Calculated properties

formula & space group & system & functional & result \\
\hline
β-Li$_{3}$N & P6$_{3}$/mmc & [11-20]–[1-100] shear strain: +3% & HLE16 & mean electron mass 0.43 electron masses \\
triclinic PtS$_{2}$Cl$_{6}$ & P-1 & at p = 2 GPa & HSE06+D3(BJ) & calculated band gap 3.04 eV \\
Co3Pt2Cu & C2/m & - & PBEsol+DMFT & largest lasting moment of a d shell in the paramagnet 1.357 μB; largest instantaneous moment of a d shell 1.803 μB; mass enhancement of the quasiparticles 3.151 \\
Pb3O4 & P42/mbc & -2% biaxial strain in the (100) plane & DFT (PBEsol) & energy relative to the unstrained cell 2.244 meV/atom; mean in-plane stress, positive in tension -0.924 GPa \\